Computed values

CoCuAl (I4mm) by r2SCAN meta-GGA → ΔEf -0.14 eV/atom
Ta₃ZrC₄ (Pmmm, No. 47) by DFT-LDA → ΔEf -0.75 eV/atom
Sc₂RuIr (P4/mmm, No. 123) by HSE06 hybrid DFT → ΔEf -1.00 eV/atom
Ba₄SeS₅ (Cm, No. 8) by r2SCAN meta-GGA → ΔEf -1.88 eV/atom
LaAuIn5 (P4/mmm) by vdW-DF3-opt1 → ΔEf -0.38 eV/atom
Ga₃AlP₃Sb (Amm2, No. 38) by WC (remark: doubtful: it includes the strain energy of another functional's geometry) → ΔEf -0.32 eV/atom
BaCdO₂ (P3₁21, No. 152) by PBEsol+D3(BJ) → ΔEf -1.90 eV/atom
Sb₂Se₂BrCl (Cm, No. 8) by PET-OMat-S+D3(BJ) (machine-learned potential) → ΔEf -0.60 eV/atom
ZnCd₅Se₆ (C2, No. 5) by DFT-LDA (remark: doubtful: it includes the strain energy of another functional's geometry) → ΔEf -0.45 eV/atom
high-temperature hexagonal BaAl₂O₄ by r2SCAN+D3(BJ) (remark: doubtful: it includes the strain energy of another functional's geometry) → ΔEf -3.35 eV/atom [experiment: BaAl2O4 (hexagonal, P63): formation enthalpy = -2324.2 kJ/mol (298 K)]
SrZrP2O8 (P-3) by BLYP → ΔEf -2.91 eV/atom
CsRbLa2O4 (P-6m2) by DFT-LDA (remark: doubtful: it includes the strain energy of another functional's geometry) → ΔEf -2.79 eV/atom
Hf₄CN₃ (Cmmm, No. 65) by GGA-PBEsol → ΔEf -1.77 eV/atom
In₂Ga₂Al₃As₇ (R3m, No. 160) by PET-MAD-S 1.6 (machine-learned potential) → ΔEf -0.48 eV/atom
BaInGeH (P3m1, No. 156) by GGA-PBEsol → ΔEf -0.49 eV/atom
TiIr2Zn (P4/mmm) by r2SCAN meta-GGA → ΔEf -0.73 eV/atom
CsIn₄I₅ (I4/m, No. 87) by r2SCAN+rVV10 → ΔEf -0.91 eV/atom
Y₃Cu₃SiGe₂ (P6̄2m, No. 189) by HSE06 hybrid DFT → ΔEf -0.74 eV/atom
Pd3Cu2Ag (P-3m1) by RPA@r2SCAN → ΔEf -0.10 eV/atom
Ca₂CuZn₃ (R3̄m, No. 166) by MACE-MPA-0 (machine-learned potential) → ΔEf -0.23 eV/atom
Ga₇N₃As₄ (R3, No. 146) by DFT-LDA (remark: doubtful: it includes the strain energy of another functional's geometry) → ΔEf -0.40 eV/atom
HfIrCuIn (F4̄3m, No. 216) by GGA-PBEsol → ΔEf -0.41 eV/atom
Mo₂SiGe (Cmmm, No. 65) by GGA-PBEsol → ΔEf 0.01 eV/atom
TiB (I41/amd) by rSCAN (remark: doubtful: it includes the strain energy of another functional's geometry) → ΔEf -0.88 eV/atom [experiment: TiB (Pnma): formation enthalpy = -160 kJ/mol (298 K)]